First-principles data

The reaction Mo(NMe2)4 → Mo(NMe2)3* + NMe2* (with further changes of bonds; Mo(NMe2)4 = tetrakis(dimethylamido)molybdenum) on model native oxide of Cu: Cu2O(100), bridging OH coverage 5.6 per nm² (A = 1.43 nm² per cell) was studied in r²SCAN+rVV10 (remark: other bonds change too), where its length of the new Mo-O bond in the product equals 1.86 Å and its length of the new N-Cu bond in the product equals 1.90 Å.
The reaction O-H* + Mo(NtBu)2(NMe2)2 → O-Mo(NtBu)2(NMe2)* + HNMe2 (first ligand exchange) on hydroxylated alpha-Al2O3 (0001) surface with 15.3 bridging OH groups per square nanometre (A = 1.37 nm² per surface cell) was studied in r²SCAN+rVV10 (remark: other bonds change too), where its length of the new Mo-O bond in the product equals 1.90 Å.
The reaction O-MoCl3(OH)* + H2O → O-MoCl2(OH)2* + HCl (co-reactant's ligand exchange; following O-H* + MoCl5 → O-MoCl4* + HCl and then O-MoCl4* + H2O → O-MoCl3(OH)* + HCl; the grafted Mo is bonded to one O of the surface) on α-cristobalite SiO2(101) with 4.9 single silanols per nm² (1.63 nm² cell) was studied in r²SCAN+rVV10, where its length of the new Mo-O bond in the product equals 1.90 Å and its length of the new H-O bond in the product equals 0.97 Å.
Within r²SCAN+rVV10, the reaction MoOCl4 → MoOCl3* + Cl* on a-TiO2 (4.1 OH/nm²) (A = 1.46 nm² per cell) (remark: one patch of a glass that a learned potential made) is found to have a length of the new Mo-O bond in the product of 1.99 Å and a length of the new Cl-Ti bond in the product of 2.38 Å.